Simulation summary

Zn-Ti co-doped wurtzite AlN with 8.33% Zn and 8.33% Ti on the cation sites, (0001) film, in-plane biaxial strain -3%, a single quasi-random Al40Zn4Ti4N48 configuration / GGA-PBEsol (remark: not checked against measurements) / lattice constant a 3.050 Å / lattice constant c 5.099 Å
cubic Rh in Fm-3m, cubic, kink in the {100}-microfaceted close-packed step (A step) on the (111) surface, derived from the unreconstructed high-index (9 7 13) face with one kink every 6.7 Å and 8.9 Å wide terraces / GGA-PBEsol / lowering of the kink energy by relaxation 51 meV / number of missing neighbours per kink (within 3.20 Å, beyond the straight step's) 1
low-density amorphous InGaZnO4 (5.24 g/cm³), Ga atom (bonded to 4 O at 1.77 to 1.85 Å), undefected host, quenched structure no. 5 / LAK on r²SCAN geometries (remark: such values missed their lab check; a learned potential made the glass) / quadrupole coupling C_Q of ⁷¹Ga -14.6 MHz
a 2-atom Sb cluster on α-cristobalite SiO2(101) with 4.9 single silanols per nm², lowest form found, unreacted with the surface / rev-vdW-DF2 (remark: the same calculation in r2SCAN+rVV10 missed its lab check) / binding energy per atom against isolated adatoms (positive if bound) 1.65 eV / energy to detach one atom as an isolated adatom 3.30 eV / binding energy per atom against free atoms (positive if bound) 1.84 eV
hexagonal Ru in P6_3/mmc, hexagonal, freestanding 0.64-nm-thick (0001)-oriented thin film, slab of 3 atomic layers, ordered Cl adlayer (7.9 atoms/nm²) on the top surface, 300 K, transport along [11-20] / PBEsol on rescaled r²SCAN geometries (remark: not checked against measurements; the adsorbed atoms are so close that they probably repel and overlap) / ballistic conductance per width 12.0 G₀/nm / ballistic conductance per cross-sectional area 1.46 ×10¹⁵ S/m² / ratio to the bulk's ballistic conductance per area 0.993 / ratio to the bulk's conductivity (at the same constant relaxation time) 0.813 / ratio to the clean film's ballistic conductance (along the same crystal direction) 0.881
dissociation of adsorbed SiH2SiH2 into 2 adsorbed SiH2 on the Si-terminated CoSi2(111) surface / r²SCAN+rVV10//rev-vdW-DF2 (remark: not checked against measurements; a bond is so stretched that an adsorbate may be little more than its pieces) / reaction energy (each species adsorbed separately) -0.10 eV
[VCl(H2O)5]²⁺ + Cl⁻ = [VCl2(H2O)4]⁺ + H2O in aqueous solution / r²SCAN-D4/SMD//B3LYP-D4 with 12 explicit outer waters (remark: the same calculation in ωB97M-V/SMD missed its lab check; the method's mean absolute error on like measurements is 1.9 log units) / log10 of the binding constant at 25 °C -1.5
nitrogen incorporated in place of oxygen in an amorphous oxide of In, Ga and Zn in the atomic ratio 1:4:1, charge 0, with N bonded to Ga at 1.85 Å, Ga at 2.06 Å, Ga at 2.09 Å, In at 2.51 Å / r²SCAN (remark: a learned potential made the glass) / Bader charge of that N -1.22 e
cubic Pd in Fm-3m, cubic, S–vacancy complex, vacancies in thermal equilibrium, S2 partial pressure of 1 bar, neglecting compound formation / RPBE on rescaled r²SCAN geometries (remark: not checked against measurements; run without spin, though r2SCAN would give the crystal moments; beyond the dilute limit, so only a formal value) / log10 of the solubility in S atoms per host atom (100 °C) -0.3 / log10 of the solubility in S atoms per host atom (400 °C) -1.7
bond-breaking step that turns adsorbed CH2CHCH into adsorbed CH2CHC plus hydrogen adatom on Co/Si-terminated CoSi(100) / RPBE//rev-vdW-DF2 (remark: not checked against measurements) / reaction energy (each species adsorbed separately) 0.59 eV
clean (001) face of TiSi2 in the C54 structure, surface Si atom (bonded to 2 Si and 4 Ti, and to C of the adsorbate; level with the adsorbate-free surface's top heavy atom) beside intact adsorbed pyridine, adsorbed at a surface density of 0.64 × 10¹⁴ per cm² / r²SCAN on r²SCAN+rVV10 geometries (remark: the thin slab distorts; the surface is metastable, as it has a lower form) / Bader charge of Si (ground state) 0.13 e / Bader charge of Si (with the core hole, counting its charge) -0.59 e
hydroxylated rutile SnO2(110), with 4.7 terminal OH and 4.7 bridging OH per nm², after replacing 0.8 OH per nm² by F, lateral cell area of 1.29 nm² / r²SCAN+rVV10 (remark: sensitive to the slab's thickness) / shift of the vacuum level from the unmodified surface (against the potential deep in the slab) 0.16 eV
the Σ93 (825)[11-2] symmetric tilt grain boundary in fcc Al / r²SCAN + Landauer transport (remark: this method missed its lab check) / specific resistance 0.361 fΩ m² / mean electron reflection probability 33.5 % / Landauer conductance per area 0.9303 ×10¹⁵ S/m²
the gas-phase dissociative ionization e⁻ + ReOF4 → ReOF3⁺ + F + 2 e⁻ / PBE0-D3(BJ)//ωB97X-D3(BJ) (remark: not checked against measurements) / thermochemical threshold energy at 0 K 14.28 eV
O vacancy at the 180° domain wall on (100) in tetragonal PbTiO3, strained to match SrTiO3 in a and b, defect carrying charge +2 at (0.5, 0.5, 0) in units of the non-polar parent's lattice vectors, sheet density of one defect per 65 Å² of wall, wall translated with a flat profile / r²SCAN+rVV10 (remark: not checked against measurements) / barrier for the same area of wall without the defect 0.317 eV
interstitial F in a stack of a-SiO2 between Mo(110) electrodes, O-enriched by 1.8 per nm², N = 8.9×10¹³ cm⁻², 1.7 Å from the electrode's outermost plane at interface 1 / LAK (remark: one site in one model; includes a wider rearrangement of the stack; not checked against measurements) / formation energy at the electrode's Fermi level (against F2 molecules) -4.44 eV
interstitial O in amorphous In-Ga oxide (In:Ga = 1:2), at a site where it rests at charge 0 as a peroxide ion, with O bonded to Ga at 1.95 Å, In at 2.18 Å, and O bonded to In at 2.14 Å, In at 2.15 Å, Fermi level at the conduction band minimum, against ½O2 / HSE (remark: a learned potential made the glass; not checked against measurements, and a related check on crystals missed; a single hole may be bound too weakly; one site in one model; includes a lasting rearrangement of the glass) / formation energy (charge -1) 0.33 eV
zircon-type HfSiO4, W interstitial / r²SCAN (remark: the spin is unsure; a lower state may be missing) / unpaired electrons (charge +6) 0.0 / unpaired electrons (charge +5) 1 / unpaired electrons (charge +3) 3 / unpaired electrons (charge +2) 2 / unpaired electrons (charge +1) 1 / unpaired electrons (charge 0) 0.0
[Mg(C2H6O7P2)(H2O)4] species in an aqueous medium, octahedral, singlet, ligand bound by 2 phosphoryl O, protonated at alcohol O and phosphoryl O ×2; ligand, in any protonation state: 1-hydroxyethane-1,1-diphosphonate / ωB97M-V/SMD//B3LYP-D4 with no outer waters / Wiberg bond order from Mg to the ligand's phosphoryl O 0.11 / Wiberg bond order from Mg to water 0.09
α-AlF3(01-12), five-coordinated site, reaction AlBr2* + F* + HBr(g) → AlBr3* + HF(g) at a top Al atom (originally bonded to 5 F), lateral cell area of 1.92 nm² / ωB97M-V//r²SCAN+rVV10 (remark: not checked against measurements; a state may be metastable) / reaction energy of the ligand's uptake 1.82 eV
an O vacancy near the interface of amorphous Al2O3 on amorphous InGa3Zn2O8, 1.9 Å into the amorphous Al2O3 from interface 1, at a site bonded to 2 Al + 1 Ga / HSE (remark: one site in one model) / net spin moment (charge state +2) 0.00 μB / shortest distance across the vacancy, Al-Al (charge state +2) 3.20 Å
freestanding (-111)-oriented monoclinic ZrO2 (P21/c) thin film with a thickness of 6 cation layers, adsorbate-free, 2 Al substituted for Zr and 1 O removed per 44 Å² cell, Al one cation layer below the outermost / one-shot HSE06 on r²SCAN+rVV10 orbitals and geometries (remark: not checked against measurements) / solution energy (taking up corundum and giving off monoclinic ZrO2) 1.077 eV per Al
Al-substituted rutile TiO2 with interstitial hydrogen (8-f.u. supercell, 1 Al_Ti, 1 H_i), (110) layer lattice-matched by strain to IrO2, lowest in energy of the arrangements tried, space group P1, parent rutile cell axes with a ≤ b, single domain under constant strain at 0 K / GGA-PBEsol (remark: the same calculation in r2SCAN+rVV10 missed its lab check; the cell is polar, so this may be a frozen ferroelectric's response; undoped rutile TiO2 comes out much too soft) / mean static permittivity 63.7 / static permittivity normal to the film 78.6 / static permittivity along a 59.0 / static permittivity along b 70.0 / static permittivity along c 61.9
non-crystalline In-Zn oxide of metal composition In:Zn = 1:1, Zn atom (with a share of the trapped electrons; neighbours O at 1.96, 2.07 and 2.09 Å; nearest metal In at 2.61 Å; 3.09 Å from the defect) at interstitial H (charge -1; as a hydroxyl; nearest metals In at 2.7 Å, In at 2.7 Å, In at 2.9 Å, In at 3.1 Å and Zn at 3.1 Å) / r²SCAN (remark: a learned potential made the glass; it may ionize in a larger cell; metals trap two of the electrons, and in HSE06 such forms are almost never as stable as charge +1; includes a lasting rearrangement of the glass) / gain of s electrons in the atom's sphere (relative to the same atom without the defect) 0.06
interstitial fluorine in amorphous In2O3, site occupied as fluoride at defect charge -1, F shared by two In cations 2.15 and 2.17 Å away, electron chemical potential at the CBM, ½F2 reference state / DD-PBE0 (remark: a learned potential made the glass; not checked against measurements; one site in one model) / formation energy (charge -1) -2.80 eV
gaseous TiF4, name: titanium tetrafluoride / ωB97M-V//ωB97X-D3(BJ) / change in the cation's energy on relaxing from the neutral's geometry -0.93 eV / change in the anion's energy on relaxing from the neutral's geometry -1.01 eV
gas-phase dissociative electron attachment e⁻ + HNEtMe → CH2NHMe⁻ + CH3, parent molecule: ethylmethylamine / CCSD(T)//ωB97X-D3(BJ) (remark: not checked against measurements) / thermochemical threshold energy at 0 K 3.88 eV
Os in P63/mmc, free-standing 0.95 nm diameter [10-10] nanowire, 24 atoms per repeat / r²SCAN (remark: magnetic here, unlike the bulk, perhaps spuriously) / mean change in bond length on relaxing from the ideal cut -2.1 % / largest distance between nuclei across the wire 8.1 Å
Si(100)-p(2×2) (clean, buckled dimers), O atom (in ClMoO2; bonded to Mo) of the adsorbed product of the step MoO2Cl2 → MoO2Cl* + Cl*, adsorbed at a surface density of 0.85 × 10¹⁴ per cm² / r²SCAN ΔSCF on r²SCAN+rVV10 geometries (remark: its lab check passed, but had no case like this; the product may have lower forms; less sure, as electrons probably drifted into a level that the hole pulls down) / core-level O 1s binding energy (from the vacuum level of the adsorbate-free surface, calibrated to one measured line) 535.78 eV
Mo(110) surface with a 1/2 ML (2×1) oxygen overlayer in threefold sites, N atom (in C6H18N3Ti; bonded to 2 C and Ti; one of 2 alike) of the adsorbed product of the step Ti(NMe2)4 → Ti(NMe2)3* + NMe2*, adsorbed at a surface density of 0.89 × 10¹⁴ per cm² / PBEsol ΔSCF on r²SCAN+rVV10 geometries (remark: its lab check passed, but had no case like this; the product may have lower forms) / core-level N 1s binding energy (from the Fermi level, calibrated to one measured line) 397.96 eV
orthorhombic SrAuCd in Pnma, orthorhombic, r2SCAN cell and atomic positions, with c > a > b / HSE / ballistic conductance per area (across the (001) plane) 0.363 ×10¹⁵ S/m² / ballistic conductance per area (across the (100) plane) 0.358 ×10¹⁵ S/m² / ballistic conductance per area (across the (010) plane) 0.441 ×10¹⁵ S/m² / ballistic conductance per area (across the (110) plane) 0.457 ×10¹⁵ S/m² / ballistic conductance per area (across the (101) plane) 0.362 ×10¹⁵ S/m² / ballistic conductance per area (across the (011) plane) 0.442 ×10¹⁵ S/m²
(P, N) co-doped rutile TiO2 with 1 P replacing Ti and 1 N replacing O in 8 formula units, energetically most favorable arrangement found, stress-free (P1), referred to the ideal rutile cell with a ≤ b / PBEsol on r²SCAN+rVV10 geometries (remark: this method missed its lab check) / optical permittivity along a 6.25 / optical permittivity along b 6.72 / optical permittivity along c 7.93